Calculated properties

EAM (force field) predicts that cubic TaCo2Al (No. 225) (-2.25% biaxial strain in the (001) plane, other dimensions held) (remark: without LO-TO splitting) has a top optical phonon of 312 cm-1.

LDA predicts that VCu2Zn (P4/mmm) has a density of states within about 0.2 eV of the Fermi level of 0.711 states/eV per atom and a mean Fermi velocity of 4.326 10⁵ m/s.